{"compound": "chalcopyrite copper indium diselenide", "system": "Hg_Cu defect, on 1 of 8 sublattice sites", "method": "PBEsol", "calculated gap between filled and empty levels [eV]": 0.000}
{"compound": "(010) monoclinic Co6FeGa3 surface", "space_group": "P2_1/m", "system": "d_slab = 4.0 Å", "method": "r²SCAN", "density of states within about 0.2 eV of the Fermi level [states/eV per atom]": 0.638, "spin polarisation near the Fermi level [%]": -33.07, "largest spin moment on one atom [μB]": 3.083}
{"compound": "monoclinic CaPt2Zn", "space_group": "C2/m", "system": "V_Zn[0] defect (site 1 of 2), 36-atom supercell, referenced to the pure elements", "method": "SevenNet-l3i5 (machine-learned potential)", "formation energy [eV]": 1.69}
{"compound": "triclinic Au3Co4CuNi2Pt6", "space_group": "P1", "method": "r²SCAN", "net magnetic moment [μB/atom]": 0.68}
{"compound": "tetragonal tin monoselenide (SnSe)", "space_group": "I4/m", "method": "HSE06", "calculated widest gap near the Fermi level [eV]": 1.611, "calculated gap between filled and empty levels [eV]": 1.611, "lab value": "SnSe (phase not stated): band gap = 0.9 eV (indirect, bulk)"}
{"compound": "FeZnSn2O6", "space_group": "R3", "system": "Co substituting for Fe, 1 in 4", "method": "r²SCAN", "mean distance from the doped site to its 6 nearest neighbours [Å]": 2.151}
{"compound": "(110) orthorhombic MoSi2Ta3 surface", "space_group": "Fmm2", "system": "d_slab = 8.7 Å", "method": "PET-OMat-S (machine-learned potential)", "surface energy [J/m2]": 2.38}
{"compound": "Ag2ZnCl4", "space_group": "I-4", "system": "Ga substituting for Zn, 1 in 5", "method": "PBEsol", "substitution energy [eV]": 1.41}
{"compound": "rhombohedral Ag2AlF6Na", "space_group": "R-3", "system": "Li_i[0] defect, 30-atom supercell, referenced to the pure elements", "method": "r²SCAN", "formation energy [eV]": -0.40}
{"compound": "(11-20) rhombohedral Hg3MgSeTe3 surface", "space_group": "R3m", "system": "d_slab = 6.8 Å", "method": "PBEsol", "electron affinity [eV]": 4.15}
{"compound": "monoclinic Hf2O8TiW", "space_group": "Pm", "system": "Cl_O defect (site 6 of 8), on 1 of 16 sublattice sites", "method": "PBEsol", "largest spin moment on one atom [μB]": 0.923}
{"compound": "PdAu4In", "system": "(100) film, about 9 Å thick (on the ordered crystal's own axes)", "method": "MGGAC", "remark": "doubtful", "density of states within about 0.2 eV of the Fermi level [states/eV per atom]": 0.505}
{"compound": "Ti3Sb", "space_group": "I4/mcm", "system": "(101) surface, 9.3 Å film", "method": "PBEsol", "density of states within about 0.2 eV of the Fermi level [states/eV per atom]": 1.148}
{"compound": "tetragonal Cu2S4SiSr", "space_group": "I-42m", "method": "PET-OMAD-S (machine-learned potential)", "lowest optical phonon at the zone centre (negative if imaginary) [cm⁻¹]": 60.76}
{"compound": "tetragonal InNSc2Y", "space_group": "P4/mmm", "system": "V_In[0] defect, 30-atom supercell, referenced to the pure elements", "method": "PET-OMat-S (machine-learned potential)", "formation energy [eV]": 3.14}
{"compound": "delafossite AgInO2", "space_group": "R-3m", "method": "HSE06", "calculated widest gap near the Fermi level [eV]": 1.624, "calculated gap between filled and empty levels [eV]": 1.624, "lab value": "band gap = 2.0 eV"}
{"compound": "orthorhombic AlN4Sc3", "space_group": "Pmmn", "method": "HSE03", "calculated band gap [eV]": 1.14}
{"compound": "(100) tetragonal AsLaORh surface", "space_group": "P4/nmm", "system": "d_slab = 6.1 Å", "method": "HSE06", "density of states within about 0.2 eV of the Fermi level [states/eV per atom]": 0.281}
{"compound": "monoclinic aluminum telluride (Al2Te3)", "space_group": "Cc", "system": "(010) surface plane, d_slab = 19.0 Å", "method": "PBEsol", "ionization energy [eV]": 5.07}
{"compound": "ScAg8Zn2", "space_group": "C2/m", "method": "HSE06", "density of states within about 0.4 eV of the Fermi level [states/eV per atom]": 0.245}
{"compound": "(100) tetragonal Ir2NiO6 surface", "space_group": "P4_2/mnm", "system": "d_slab = 8.9 Å", "method": "PBEsol+DMFT", "largest lasting moment of a d shell in the paramagnet [μB]": 1.184, "largest instantaneous moment of a d shell [μB]": 1.583, "mass enhancement of the quasiparticles": 1.803}
{"compound": "(110) tetragonal CuNiSc surface", "space_group": "I4mm", "system": "d_slab = 9.0 Å", "method": "r²SCAN", "surface energy [J/m2]": 1.36}
{"compound": "monoclinic Al9MoNb2", "space_group": "C2/m", "system": "Ga_Al defect (site 5 of 5), on 1 of 27 sublattice sites", "method": "PBEsol", "remark": "doubtful: the cells may differ in a second way, such as a distortion that only some of them made, so their differences needn't come from the stated change", "density of states within about 0.4 eV of the Fermi level [states/eV per atom]": 0.268, "net spin moment of the cell [μB]": 0.000, "largest spin moment on one atom [μB]": 0.000}
{"compound": "SrCuGe", "space_group": "P213", "system": "(001) surface, 6.5 Å film", "method": "r²SCAN", "work function [eV]": 2.93}